At the r²SCAN level, Ge2RhRuSr2 (space group P-4m2) shows a strontium electric field gradient (V_zz) of -1.24 ×10²¹ V/m², a Sr-site field-gradient asymmetry parameter of 0.14, an absolute value of the nuclear quadrupole coupling constant of strontium of 9.16 MHz, a max. NQR freq. (Sr) of 1.52 MHz, a ruthenium electric field gradient (V_zz) of 1.89 ×10²¹ V/m² and a Ru-site field-gradient asymmetry parameter of 0.00.